DFT results

hybrid DFT (HSE06) predicts that Sn on Hf's site in monoclinic HfO2 (space group P21/c) (remark: the host's gap may be too narrow) has a transition level (0/2−) above Ev of 4.53 eV and a transition level (0/2−) below Ec of 1.16 eV.

harmonic transition-state theory on RPBE//rev-vdW-DF2 gives the decomposition CH2OH* → CHOH* + H* over Si-terminated PtSi(011), indexed with b < a < c (remark: the barrier may be too low, as DFT didn't follow the whole path) a base-10 logarithm of the forward reaction rate constant in s⁻¹ at 200 °C of -1.5, a base-10 logarithm of the forward reaction rate constant in s⁻¹ at 300 °C of 1.0, a base-10 logarithm of the forward reaction rate constant in s⁻¹ at 400 °C of 2.7 and a common logarithm of the rate constant of the back reaction in s⁻¹ per site, at 300 °C and unit coverages of 4.5.

r2SCAN ΔSCF on r2SCAN+rVV10 geometries gives a surface Zn atom (bonded to 4 O; 2.6 Å below the adsorbate-free surface's top heavy atom) beside intact adsorbed pyridine on amorphous InGaZnO4 with 6.9 OH per nm² (coverage 0.86 per nm²) (remark: its lab check passed, but had no case like this; one small patch, and a learned potential made the glass; the surface is metastable, as it has a lower form; its calibration, in a metal, may not carry over; a bond of the surface opens) a Zn 2p3/2 core ionization energy (relative to the vacuum level of the surface with no adsorbate, calibrated using one experimental peak) of 1025.74 eV.

RPBE//rev-vdW-DF2 gives the reaction Ti(CH3CH(CH3)O)4* → Ti(CH3CH(CH3)O)3* + CH3CH(CH3)O* on N/Ti-terminated TiN(100) an ETS − EIS, with the adsorbed reactant as initial state of 1.29 eV and a TS energy vs. gas-phase reactant of 0.96 eV.